Q: What does r²SCAN-D4//ωB97X-D3(BJ) give for the gas-phase dissociative electron attachment e⁻ + InMe2(SiMe3) → InMe2⁻ + SiMe3 (remark: not checked against measurements)?
A: The thermochemical threshold energy at 0 K is 1.24 eV.

Task: estimate the B2GP-PLYP-D3(BJ)//ωB97X-D3(BJ) result for dissociative electron ionisation of an isolated AlH(OH)2 molecule into AlH(OH)⁺, neutral OH and 2 outgoing electrons (remark: not checked against measurements).
Answer: thermochemical threshold energy at 0 K 12.56 eV

Task: estimate the B2GP-PLYP-D3(BJ)//ωB97X-D3(BJ) result for the gas-phase DEA channel V(NH2)3 + e⁻ → V(NH2)2 + NH2⁻ (remark: not checked against measurements).
Answer: thermochemical threshold energy at 0 K 2.77 eV

Task: estimate the B2GP-PLYP-D3(BJ)//ωB97X-D3(BJ) result for the gas-phase dissociative electron attachment e⁻ + AsH(tBu) → AsH + tBu⁻ (remark: not checked against measurements).
Answer: thermochemical threshold energy at 0 K 2.35 eV

Q: What does B2GP-PLYP-D3(BJ)//ωB97X-D3(BJ) give for the gas-phase dissociative electron attachment e⁻ + ZnCl(OtBu) → Zn(OtBu)⁻ + Cl (remark: not checked against measurements)?
A: The thermochemical threshold energy at 0 K is 2.80 eV.

Task: estimate the ωB97M-V//ωB97X-D3(BJ) result for dissociative electron attachment to gas-phase WF5(OH) yielding WF4(OH)⁻ + F (remark: not checked against measurements; a ground state's spin is unsure).
Answer: thermochemical threshold energy at 0 K 2.74 eV

Task: estimate the ωB97M-V//ωB97X-D3(BJ) result for the gas-phase dissociative electron attachment e⁻ + Si(allyl)H3 → Si(allyl)H2 + H⁻ (remark: not checked against measurements).
Answer: thermochemical threshold energy at 0 K 3.16 eV

Task: estimate the B2GP-PLYP-D3(BJ)//ωB97X-D3(BJ) result for the gas-phase dissociative ionization e⁻ + AsH2(NEtMe) → AsH2 + NEtMe⁺ (rearranged) + 2 e⁻ (remark: not checked against measurements).
Answer: thermochemical threshold energy at 0 K 7.41 eV

Task: estimate the r²SCAN-D4//ωB97X-D3(BJ) result for the gas-phase dissociative ionization e⁻ + SiCpCl2 → SiCpCl + Cl⁺ + 2 e⁻ (remark: not checked against measurements).
Answer: thermochemical threshold energy at 0 K 15.79 eV

Q: What does r²SCAN-D4//ωB97X-D3(BJ) give for the gas-phase dissociative ionization e⁻ + SnF3(NH2) → SnF3⁺ + NH2 + 2 e⁻ (remark: not checked against measurements)?
A: The thermochemical threshold energy at 0 K is 13.06 eV.

Task: estimate the ωB97M-V//ωB97X-D3(BJ) result for the gas-phase dissociative electron attachment e⁻ + PBr2 → PBr + Br⁻ (remark: not checked against measurements).
Answer: thermochemical threshold energy at 0 K -0.57 eV

Task: estimate the CCSD(T)//ωB97X-D3(BJ) result for the gas-phase ion-pair dissociation e⁻ + RhCl(OH) → Rh(OH)⁺ + Cl⁻ + e⁻ (remark: not checked against measurements; a ground state's spin is unsure).
Answer: thermochemical threshold energy at 0 K 8.37 eV

Q: What does r²SCAN-D4//ωB97X-D3(BJ) give for the CHF2CF2⁻ + CHF2 channel of dissociative attachment to CHF2CF2CHF2 in the gas phase (parent molecule: 1,1,2,2,3,3-hexafluoropropane) (remark: not checked against measurements)?
A: The thermochemical threshold energy at 0 K is 2.21 eV.

Task: estimate the ωB97M-V//ωB97X-D3(BJ) result for the gas-phase dissociative electron attachment e⁻ + Zn(OMe)2 → Zn(OMe)⁻ + OCH3 (remark: not checked against measurements).
Answer: thermochemical threshold energy at 0 K 1.78 eV

Task: estimate the r²SCAN-D4//ωB97X-D3(BJ) result for the gas-phase dissociative ionization e⁻ + GaF2I → GaFI + F⁺ + 2 e⁻ (remark: not checked against measurements).
Answer: thermochemical threshold energy at 0 K 22.53 eV

Task: estimate the PBE0-D3(BJ)//ωB97X-D3(BJ) result for the gas-phase dissociative ionization e⁻ + BH2(tBu) → BH(tBu)⁺ (rearranged) + H + 2 e⁻ (remark: not checked against measurements).
Answer: thermochemical threshold energy at 0 K 10.05 eV

Task: estimate the CCSD(T)//ωB97X-D3(BJ) result for dissociative electron capture by gaseous IrClBr3 to give IrClBr2 + Br⁻ (remark: not checked against measurements; a ground state's spin is unsure).
Answer: thermochemical threshold energy at 0 K -1.54 eV

Task: estimate the CCSD(T)//ωB97X-D3(BJ) result for dissociative electron capture by gaseous YO(OH) to give Y(OH) + O⁻ (remark: not checked against measurements).
Answer: thermochemical threshold energy at 0 K 4.57 eV

Task: estimate the r²SCAN-D4//ωB97X-D3(BJ) result for the gas-phase ion-pair formation e⁻ + TaOF2 → TaOF⁺ + F⁻ + e⁻ (remark: not checked against measurements).
Answer: thermochemical threshold energy at 0 K 11.61 eV

Q: What does PBE0-D3(BJ)//ωB97X-D3(BJ) give for the gas-phase dissociative ionization e⁻ + GaH(NEtMe) → GaH + NEtMe⁺ (rearranged) + 2 e⁻ (remark: not checked against measurements)?
A: The thermochemical threshold energy at 0 K is 6.88 eV.

Q: What does ωB97M-V//ωB97X-D3(BJ) give for dissociative ionization of gaseous TiH2F2 into TiH2F + F⁺ + 2 e⁻ by electron impact (remark: not checked against measurements; an electronic state is unsure)?
A: The thermochemical threshold energy at 0 K is 23.41 eV.

Task: estimate the B2GP-PLYP-D3(BJ)//ωB97X-D3(BJ) result for the gas-phase electron-impact dissociative ionization CF3CH2CF3 + e⁻ → CF3CH2⁺ (rearranged) + CF3 + 2e⁻ (parent molecule: 1,1,1,3,3,3-hexafluoropropane) (remark: this method's mean absolute error is over its lab check's limit).
Answer: thermochemical threshold energy at 0 K 13.05 eV

Q: What does PBE0-D3(BJ)//ωB97X-D3(BJ) give for the gas-phase dissociative ionization e⁻ + RhCp(CO)2 → RhCp(CO) + CO⁺ + 2 e⁻ (remark: not checked against measurements; a ground state's spin is unsure)?
A: The thermochemical threshold energy at 0 K is 16.42 eV.

Q: What does ωB97M-V//ωB97X-D3(BJ) give for the reaction SnCl2(NH2)2(g) + e⁻ → SnCl2(NH2)⁺(g) + NH2⁻(g) + e⁻ (remark: not checked against measurements)?
A: The thermochemical threshold energy at 0 K is 10.37 eV.